Calculated properties

| compound | symmetry | functional | remark | net magnetic moment μ [μB per atom] |
|---|---|---|---|---|
| HgCd4S5 | R3m | r2SCAN+rVV10 | - | 0.00 |
| PbGeS2 | R3m, no. 160 | r2SCAN+rVV10 | - | 0.00 |
| CaY2S4 | Pnma, no. 62 | r2SCAN+rVV10 | - | 0.00 |
| Sn2Sb2Te5 | P-3m1 | HSE06+D3 | - | 0.00 |
| KMn5(SeO3)6 | C2/c | r2SCAN+U | - | 0.00 |
| ZrFe6Ga6 | Immm, no. 71 | r²SCAN | - | 1.07 |
| Ba2PdCu | Pmmn, no. 59 | r²SCAN | - | 0.00 |
| strontium peroxide | I4/mmm, no. 139 | HSEsol | - | 0.00 |
| In2TeS5 | P1, no. 1 | r²SCAN | - | 0.00 |
| Zr27VTe26 | P-6m2, no. 187 | PBEsol | the magnetic order is undecided | 0.09 |
| Mn5Al | Cmmm, no. 65 | r²SCAN | the magnetic order is undecided | 0.33 |
| PtTeSe | P3m1 | r2SCAN+D4 | - | 0.00 |
| Nb4Ni5Sn5 | I-4, no. 82 | r²SCAN | - | 0.00 |
| Sc4Mn4Si7 | I4/mmm, no. 139 | r²SCAN | - | 0.00 |
| Y2ReAl3 | P63/mmc | r²SCAN | - | 0.00 |
| ScInO3 | R-3, no. 148 | r²SCAN | - | 0.00 |